Computed values

compound  space group  case  method  result  observed
osmium tetraphosphide (OsP4)  P21/c  -  DFT-r2SCAN  ρ 6.61 g/cm^3; energy above the convex hull of competing phases 7 meV atom⁻¹; cohesive energy of the solid 4.79 eV/atom  OsP4 (r (CdP4 type), P21/c): density 6.78 g/cm³ (298 K, X-ray density)
hafnium tantalum nitride Hf2TaN3  P63/mmc  -  DFT-r2SCAN  ρ 14.31 g/cm^3; cohesive energy of the solid 7.47 eV/atom; DOS at the Fermi level 0.19 per eV per atom  -
rubidium copper phosphide Rb2CuP  Cmcm  -  DFT-PBE  cell volume per atom 30 A^3/atom  -
C2N4Se2  C2/m  -  r²SCAN+D4  cell volume per atom 16 A^3/atom  -
calcium tin sulfide CaSnS2  Cmcm  -  r²SCAN+rVV10  ρ 3.95 g/cm^3; energy above the convex hull of competing phases 71 meV atom⁻¹; cohesive energy of the solid 4.39 eV/atom  -
manganese iron chromium oxide Mn2FeCrO6  R3  transition: Curie  r²SCAN linear response, mean field  TC^MFA (linear response) 819 K  -
lithium strontium aluminum nitride Li2Sr2AlN3  P3m1  -  r²SCAN+rVV10  cell volume per atom 13 A^3/atom  -
gold vanadium fluoride AuVF7  Pm  -  r²SCAN+U  cell volume per atom 15 A^3/atom  -